Crystal; Symmetry; Case; Functional; Remark; Result
c-BN; -; vanadium replacing B, μ_tot(q = +2) = 0 μB, μ_tot(q = +1) = 1 μB; HSE06; such energies were too low in their lab check; "vertical PL energy, conduction band electron captured by the defect at q = +2 4.99 eV; E_abs for hole photoemission to the valence band from q = +2 (vertical) 0.80 eV"
beta-Ga2O3; C2/m, No. 12; (Zr(Ga) + V(O)) complex, Ga site with 6 O neighbours at a mean 2.00 Å and O site with 3 Ga neighbours at a mean 1.87 Å, magnetic moment 1 μ_B at q = +2 and 0 μ_B at q = +1, metastable configuration at q = +2; HISS; "one charge is never the lowest (negative U); the pair isn't bound at some charges; such values missed their lab check"; "vertical PL energy, conduction band electron captured by the defect at q = +2 1.55 eV; E_abs for electron photoemission to the conduction band from q = +1 (vertical) 4.65 eV"
o-HfO2; Pca21, No. 29; Sr(Hf) center, μ_tot(q = -1) = 1 μB, μ_tot(q = -2) = 0 μB; r2SCAN; "one charge is never the lowest (negative U); such energies were too low in their lab check"; "vertical PL energy, conduction band electron captured by the defect at q = -1 3.14 eV; E_abs for hole photoemission to the valence band from q = -1 (vertical) 1.79 eV"
bixbyite In2O3; Ia-3, No. 206; Se(O) center, net magnetization 1 μB (q = +3), 0 μB (q = +2), metastable geometry for q = +2; DD-r2SCAN; "it has rearranged away from the named sites; one charge is never the lowest (negative U); such values missed their lab check"; "vertical PL energy, conduction band electron captured by the defect at q = +3 0.59 eV; E_abs for electron photoemission to the conduction band from q = +2 (vertical) 3.09 eV"